SnCd$_{2}$GeO$_{6}$ (R3), (0001) in-plane biaxial strain of +0.5% by GGA-PBE → average volume per atom 11.9 Å³ per atom
Au$_{8}$S (F$\bar{4}$3m), P = 6 GPa by r²SCAN → calculated E$_{g}$ 0.00 eV
Ag2CuBr3 (P-3m1) by PET-MAD-S 1.6 (machine-learned potential) → ΔE$_{f}$ -0.45 eV atom⁻¹
Sn$_{2}$InCu$_{3}$Ag$_{2}$ (Pm), (100) in-plane biaxial strain of -2% by r²SCAN → largest Cu–ligand distance in the first coordination shell 2.967 Å, (100) out-of-plane strain 2.727 %
BiSe$_{2}$ (bismuth diselenide) (C2/m) by vdW-DF-cx (remark: doubtful: it includes the strain energy of another functional's geometry) → ΔE$_{f}$ -0.30 eV atom⁻¹
HfMoN2 (P-3m1) by RPBE (remark: doubtful) → D(E) averaged from about 0.2 eV below to about 0.2 eV above E$_{F}$ 0.297 states/eV per atom
Ga2NP (P3m1), -1.5% biaxial strain in the (0001) plane by SevenNet-l3i5 (machine-learned potential) → average volume per atom 15.9 Å³ per atom
epsilon-dititanium nitride (P4$_{2}$/mnm), (001) in-plane biaxial strain of -1% by GGA-PBE → (001) out-of-plane strain 0.503 %